Within r2SCAN, Zr3Ru [Cmcm] is found to have a mean interband ε2 from 800 to 2500 nm of 48.

Within r2SCAN, LaAu2Ge3 [I4/mmm] is found to have a mean interband ε2 from 800 to 2500 nm of 35.

PdGeAs4 [P2_1/c] was studied in r2SCAN, where its mean interband ε2 from 800 to 2500 nm equals 33.

HfNbAu [P4/nmm] was studied in r2SCAN, where its mean interband ε2 from 800 to 2500 nm equals 25.